Computed values

We ran r2SCAN+rVV10//rev-vdW-DF2 on the surface reaction N2H4(ads) → 2 NH2(ads) on Ir(111) with 1.9 preadsorbed Cp ligands per nm² (simulation cell of 1.61 nm² in the surface plane) (remark: the same calculation in rev-vdW-DF2 missed its lab check on clean surfaces' barriers; the layer has a lower arrangement that the search missed; any barrier to entering the layer is left out) and found that its E_TS − E(gas-phase reactant) is -1.18 eV.